elementary step CH3OH* ⟶ CH2OH* + H* on a Ru(0001) surface precovered with 2,4-dimethylpentadienyl (C7H11) at 1.3 nm⁻², 1.59 nm² cell, dmpd: 2,4-dimethylpentadienyl | RPBE//rev-vdW-DF2 (remark: any barrier to entering the layer is left out) | ETS − E(gas-phase reactant) 0.92 eV
N2H4* decomposition to NH2NH* and H* on the (211) face of iridium carrying 1.6 acetylacetonate groups per square nanometer, 1.82 nm² cell, acac: acetylacetonate | r²SCAN+rVV10//rev-vdW-DF2 (remark: the same calculation in rev-vdW-DF2 missed its lab check on clean surfaces' barriers; the layer has a lower arrangement that the search missed; the layer rearranges into a lower form than its reference; the search may have missed a lower arrangement of the layer; any barrier to entering the layer is left out) | ETS − E(gas-phase reactant) -1.54 eV
Mo(C6H6)2* → Mo(cyclo[CCHCHCHCHCH])(C6H6)* + H* on Mo(321) with 10.8 NH per nm² adsorbed beforehand, 1.67 nm² cell | r²SCAN+rVV10//rev-vdW-DF2 (remark: the same calculation in rev-vdW-DF2 missed its lab check on clean surfaces' barriers) | ETS − E(gas-phase reactant) -0.07 eV